First-principles data

Formula; Space group; System; Method; Remark; Surface energy [J/m^2]
rhombohedral BaFe3PtSb12(10-11) surface; R-3, rhombohedral; no spin; r²SCAN; may be polar; 1.0